DFT results

We ran r2SCAN on the (10-10) surface plane of PdZn<sub>5</sub> (P-62m) (8.2 Å film) and found that its average DOS within approximately ±0.2 eV of the Fermi level is 0.227 states/eV per atom.
We ran HISS+SOC on the (001) surface plane of Fr<sub>2</sub>SnI<sub>4</sub> (I4/mmm) (9.6 Å film) and found that its calculated direct band gap is 1.220 eV.
When Ag<sub>4</sub>Cu<sub>4</sub>PO<sub>5</sub> (P2/c) (middle pair) is calculated with HSE06 (remark: doubtful: the cells may be in different spin or electronic states, so their differences needn't come from the stated change), the average DOS within approximately ±0.4 eV of the Fermi level is 0.201 states/eV per atom.
When Sc<sub>3</sub>RuAl<sub>3</sub>Sn<sub>2</sub> (P-62m) is calculated with rev-vdW-DF2, the average DOS within approximately ±0.4 eV of the Fermi level is 0.369 states/eV per atom.
We ran PBEsol on the (001) surface plane of NbPt<sub>2</sub>Pd<sub>6</sub> (C2/m) (11.8 Å film) and found that its surface formation energy is 1.8 J m-2.
Experimentally, HfO2 (phase not stated) has an electron affinity of 2.5 eV. We ran TASK on the (101) surface plane of hafnium(IV) oxide (P4<sub>2</sub>/nmc) (14.6 Å film) and found that its CBM depth below vacuum is 1.3 eV.
When a Bi<sub>Cu</sub> center in L12 PtCu<sub>3</sub> (1 in 24) is calculated with PBEsol, the average DOS within approximately ±0.4 eV of the Fermi level is 0.337 states/eV per atom.
We ran PBEsol on Zn2TeS (P-4m2) and found that its frequency of the highest optical mode at Γ in the computed cell is 272.8 cm^-1 and its ZnS–ZnTe mixing energy (F-43m endmembers as reference) is 63.06 meV per atom.